DFT results

- O at the Σ13 (510)[001] symmetric tilt grain boundary in fcc Cu, most stable interstitial site, one solute atom per 0.98 nm²: DFT (r2SCAN) (remark: this method missed its lab check) segregation energy from an interstitial site in bulk Cu (negative if bound) -1.34 eV